Computed values

Crystal  Space group  System  Functional  Remark  Result
monoclinic Ti₃Ta₃Si₄  C2  neutral point defect V_Ti (site 1 of 2), simulation box of 30 atoms  HSEsol  -  D(E) averaged from about 0.4 eV below to about 0.4 eV above EF 0.346 states/eV per atom
orthorhombic Rb₂AgNbS₄(010) slab  Fddd  6.8 Å thick film  rev-vdW-DF2  -  ionization energy 4.90 eV
Nb2FeNiSn2  I-42d  -  DFT-LDA  -  average volume per atom 16.9 Å3/atom
Na4LiI5  Immm  -  HSE06 hybrid DFT  -  theoretical minimum direct energy gap 4.695 eV
double perovskite Y₂CoMnO₆(010) slab  -  8.3 Å thick film  HSE06 hybrid DFT  -  D(E) averaged from about 0.2 eV below to about 0.2 eV above EF 0.099 states/eV per atom; spin polarisation near the Fermi level 100 %; largest atomic spin magnetic moment 3.308 Bohr magnetons
YCuPb  P63mc  (10-10) surface, 15.8 Å film  HSE03  doubtful: it includes the strain energy of another functional's geometry  γ_surf 1.33 J/m2
tetragonal TaPd₆Al  P4/mmm  point defect In_Pd (next to 4 Al and 8 Pd), 1-in-24 replacement  PET-OMat-S (machine-learned potential)  -  ΔE_sub 0.78 eV
orthorhombic Sc₃Se(001) slab  Cmcm  8.5 Å thick film  r2SCAN meta-GGA  -  WF 3.13 eV
A15 Cr3Rh  Pm-3n  Cu substituting for Rh, 1 in 8  GGA-PBEsol  -  D(E) averaged from about 0.4 eV below to about 0.4 eV above EF 1.343 states/eV per atom
trigonal Pt₂Ge  P31m  point defect Zn_Ge (site 1 of 2), 1-in-18 replacement  GAM  -  D(E) averaged from about 0.4 eV below to about 0.4 eV above EF 0.270 states/eV per atom
HfZr3Pd2  P4mm  Zn substituting for Pd (next to 8 Zr), 1 in 8  PET-OMAD-S (machine-learned potential)  -  ΔE_sub 0.91 eV
orthorhombic TiNiAl₂(001) slab  Cmcm  12.5 Å thick film  r2SCAN meta-GGA  -  mean nearest-neighbor separation 2.413 Å; film thickness t from the outermost nuclear positions 11.83 Å; shortest interatomic distance 2.342 Å
ThSi2-type yttrium disilicide  I4₁/amd  point defect Sr_Y, 1-in-10 replacement  HSE06 hybrid DFT  doubtful: it includes the strain energy of another functional's geometry  ΔE_sub 1.02 eV
orthorhombic Cs₂AlH₃F₂  Amm2  -  HSE06 hybrid DFT  -  B0 23 GPa
CuO  I4/m  (100) surface, 10.3 Å film  r2SCAN meta-GGA  -  γ_surf 0.58 J/m2
tetragonal YCu₂Sb₂S₂O₄  I4/mmm  neutral point defect V_Sb, simulation box of 44 atoms  rVV10  -  D(E) averaged from about 0.4 eV below to about 0.4 eV above EF 0.419 states/eV per atom